First-principles data

We ran DFT (r2SCAN) on Ti3Ru2Au (space group P4/mmm) and found that its DOS within ~0.4 eV of EF is 0.702 states/eV per atom.
When trigonal Co3Fe2Ge (10-10) (space group P-3m1) (13.8 Å film) is calculated with DFT (LDA), the workfunction is 4.65 eV.
We ran DFT-PBEsol on a neutral Mg vacancy (VMg) in triclinic ZnCd2MgO4 (space group P1) (32-atom cell) (remark: doubtful: it relaxed to a cell whose proportions differ from the given one's by over 8%) and found that its cell spin magnetic moment is 1.984 μB and its largest atomic spin magnetic moment is 0.275 μB.
When tetragonal CoY2LaSr (space group P4/mmm) is calculated with SOGGA, the DOS within ~0.4 eV of EF is 1.225 states/eV per atom.
We ran DFT-PBEsol on trigonal Co2RhMo (11-20) (space group P3m1) (6.6 Å film) and found that its net magnetic moment μ is 0.82 μB/atom.
When the (100) surface of In3P2As (space group C2) (12.6 Å film) is calculated with hybrid DFT (HSE06), the valence band maximum below the vacuum level is 5.48 eV.
We ran DFT (r2SCAN) on tetragonal PtCs2H4 (100) (space group P4_2/mnm) (6.1 Å film) and found that its surface formation energy is 0.18 J/m².
When Mn-site Cr (CrMn) in tetragonal Zn6CuMn (space group P4/mmm) (1 in 4) is calculated with DFT-PBEsol (remark: doubtful), the cell spin magnetic moment is 11.89 μB.
We ran TPSS on a neutral Mg vacancy (VMg) in tetragonal Bi2Mg2NaK (space group P4mm) (24-atom cell, from the pure elements) (remark: doubtful: it includes the strain energy of another functional's geometry) and found that its ΔEf is 1.88 eV.
When a sheet of Hf4SnSe9Te (space group Cm) (1 layer) is calculated with r2SCAN+D3(BJ), the E_form is -1.17 eV atom⁻¹.
When rhombohedral Au2Ca4Ge (0001) (space group R-3m) (16.5 Å film) is calculated with DFT (r2SCAN) (remark: doubtful), the DOS within ~0.2 eV of EF is 0.400 states/eV per atom.
When rhombohedral Al2ScYN4 (11-20) (space group R3m) (4.7 Å film) is calculated with rev-vdW-DF2, the valence band maximum below the vacuum level is 4.02 eV.
When trigonal ZnBaOS (11-20) (space group P3m1) (6.0 Å film) is calculated with HSE12, the electron affinity χ is 1.52 eV.
We ran DFT-PBEsol on Si substituting for As (site 2 of 3) in In8As3Sb5 (space group Cm) (1 in 9) and found that its computed electronic gap between occupied and empty levels is 0.000 eV.
We ran r2SCAN+SOC on a neutral Hf antisite on the Cu site (HfCu) in cubic ZnCuHfMg (space group F-43m) (32-atom cell, from the pure elements) and found that its ΔEf is 1.95 eV.
We ran DFT (r2SCAN) on a neutral Te vacancy (VTe) (site 5 of 6) in monoclinic HgCd2Mg3Te6 (space group Cm) (36-atom cell) and found that its average outward relaxation of the first-neighbor shell around the defect is -0.150 Å and its largest displacement of a host atom is 1.833 Å.